First-principles data

[GGA-PBEsol] CaMgS2O8 (P-3m1): relative permittivity εr (electronic contribution, averaged over directions) = 2.608, isotropically averaged refractive index n(λ → ∞) = 1.615, birefringence n∥ − n⊥ relative to the optic axis = -0.045
[r²SCAN] orthorhombic H2LiNaSe2 (Pnn2, no. 34): relative permittivity εr (electronic contribution, averaged over directions) = 2.903, isotropically averaged refractive index n(λ → ∞) = 1.704
[GGA-PBEsol] tetragonal N2NaTa (I-42d, no. 122): relative permittivity εr (electronic contribution, averaged over directions) = 5.686, isotropically averaged refractive index n(λ → ∞) = 2.385, birefringence n∥ − n⊥ relative to the optic axis = 0.191
[HLE16] orthorhombic Cu2GeS2Te (Imm2, no. 44) (remark: doubtful): relative permittivity εr (electronic contribution, averaged over directions) = 8.646, isotropically averaged refractive index n(λ → ∞) = 2.941
[GGA-PBEsol] monoclinic AlInN4ScY (P2/m, no. 10): relative permittivity εr (electronic contribution, averaged over directions) = 8.532, isotropically averaged refractive index n(λ → ∞) = 2.921
[GGA-PBEsol] trigonal AgCl6FrSn (P312, no. 149): relative permittivity εr (electronic contribution, averaged over directions) = 2.880, isotropically averaged refractive index n(λ → ∞) = 1.697
[GGA-PBEsol] spinel Ge2N4Sn: relative permittivity εr (electronic contribution, averaged over directions) = 7.576, isotropically averaged refractive index n(λ → ∞) = 2.752, birefringence n∥ − n⊥ relative to the optic axis = 0.000
[GGA-PBEsol] monoclinic In2NbO8Ta (P2, no. 3): relative permittivity εr (electronic contribution, averaged over directions) = 5.115, isotropically averaged refractive index n(λ → ∞) = 2.262
[GGA-PBEsol] tetragonal AcIO2Sr (I4mm, no. 107): relative permittivity εr (electronic contribution, averaged over directions) = 4.340, isotropically averaged refractive index n(λ → ∞) = 2.083
[r2SCAN+D3(BJ)] monoclinic Be2HgSe4Zn (Cm, no. 8): relative permittivity εr (electronic contribution, averaged over directions) = 6.854, isotropically averaged refractive index n(λ → ∞) = 2.618
[GGA-PBEsol] tetragonal KN6Rb (I422, no. 97): relative permittivity εr (electronic contribution, averaged over directions) = 2.602, isotropically averaged refractive index n(λ → ∞) = 1.613, birefringence n∥ − n⊥ relative to the optic axis = -0.226
[r²SCAN] Zn6Sb3AsO12 (Pc): relative permittivity εr (electronic contribution, averaged over directions) = 3.566, isotropically averaged refractive index n(λ → ∞) = 1.888
[SOGGA] RbLiSnF6 (P312): relative permittivity εr (electronic contribution, averaged over directions) = 1.956, isotropically averaged refractive index n(λ → ∞) = 1.399, birefringence n∥ − n⊥ relative to the optic axis = -0.015
[r²SCAN] monoclinic AlGaInN4Sc (Pm, no. 6): relative permittivity εr (electronic contribution, averaged over directions) = 5.736, isotropically averaged refractive index n(λ → ∞) = 2.395
[GGA-PBEsol] orthorhombic Al4As3ScSe3 (Pmm2, no. 25) (remark: doubtful): relative permittivity εr (electronic contribution, averaged over directions) = 7.891, isotropically averaged refractive index n(λ → ∞) = 2.809
[GGA-PBEsol] tetragonal BiLi4Sb3Sr4 (I4mm, no. 107) (remark: doubtful): relative permittivity εr (electronic contribution, averaged over directions) = 11.09, isotropically averaged refractive index n(λ → ∞) = 3.330
[GGA-PBEsol] tetragonal AgCaGaMgSe4 (I-4, no. 82): relative permittivity εr (electronic contribution, averaged over directions) = 6.252, isotropically averaged refractive index n(λ → ∞) = 2.500
[SOGGA] RbNa2H3 (Immm): relative permittivity εr (electronic contribution, averaged over directions) = 3.131, isotropically averaged refractive index n(λ → ∞) = 1.770
[GGA-PBEsol] YAl2InN4 (P2/m): relative permittivity εr (electronic contribution, averaged over directions) = 7.997, isotropically averaged refractive index n(λ → ∞) = 2.828
[GAM] Zr4Rh4SbAs3 (P-43m) (remark: doubtful): relative permittivity εr (electronic contribution, averaged over directions) = 17.70, isotropically averaged refractive index n(λ → ∞) = 4.207
[SG4] monoclinic HgK2Te2 (C2/m, no. 12): relative permittivity εr (electronic contribution, averaged over directions) = 4.070, isotropically averaged refractive index n(λ → ∞) = 2.018
[r²SCAN] wolframite-type GaTaO4 (P2/c): relative permittivity εr (electronic contribution, averaged over directions) = 4.635, isotropically averaged refractive index n(λ → ∞) = 2.153
[GGA-PBEsol] Ca4PdN2 (Cmcm) (remark: doubtful): relative permittivity εr (electronic contribution, averaged over directions) = 14.01, isotropically averaged refractive index n(λ → ∞) = 3.743
[GGA-PBEsol] orthorhombic Cl3INa2Sn (Amm2, no. 38) (remark: doubtful): relative permittivity εr (electronic contribution, averaged over directions) = 3.865, isotropically averaged refractive index n(λ → ∞) = 1.966
[GGA-PBEsol] orthorhombic Cs2PdSe2 (Pbam, no. 55): relative permittivity εr (electronic contribution, averaged over directions) = 6.696, isotropically averaged refractive index n(λ → ∞) = 2.588
[r2SCAN+D3(BJ)-ATM] Mg2GaPN4 (Pmn21): relative permittivity εr (electronic contribution, averaged over directions) = 4.345, isotropically averaged refractive index n(λ → ∞) = 2.084
[GGA-PBEsol] orthorhombic Cs2PtSSe (Imm2, no. 44): relative permittivity εr (electronic contribution, averaged over directions) = 6.241, isotropically averaged refractive index n(λ → ∞) = 2.498
[GGA-PBEsol] monoclinic AlGa2P2Sb (Cm, no. 8) (remark: doubtful): relative permittivity εr (electronic contribution, averaged over directions) = 12.01, isotropically averaged refractive index n(λ → ∞) = 3.465
[SG4] trigonal As4CaMg5 (P-3m1, no. 164) (remark: doubtful): relative permittivity εr (electronic contribution, averaged over directions) = 10.35, isotropically averaged refractive index n(λ → ∞) = 3.217
[GGA-PBEsol] tetragonal BiCsMg (P4/nmm, no. 129) (remark: doubtful): relative permittivity εr (electronic contribution, averaged over directions) = 10.37, isotropically averaged refractive index n(λ → ∞) = 3.221
[GGA-PBEsol] tetragonal Al2MoO6 (P42/mnm, no. 136) (remark: doubtful): relative permittivity εr (electronic contribution, averaged over directions) = 5.794, isotropically averaged refractive index n(λ → ∞) = 2.407
[GGA-PBEsol] LaYScAlO6 (R3): relative permittivity εr (electronic contribution, averaged over directions) = 4.560, isotropically averaged refractive index n(λ → ∞) = 2.135, birefringence n∥ − n⊥ relative to the optic axis = -0.155